Computed values

Crystal  Case  Theory  Relative electronic energy of the sextet state with respect to the doublet [eV]
gaseous MnCp(CO)2(NH3)⁺  doublet, cation of: amminedicarbonyl(cyclopentadienyl)manganese  ωB97M-V//ωB97X-D3(BJ)  0.47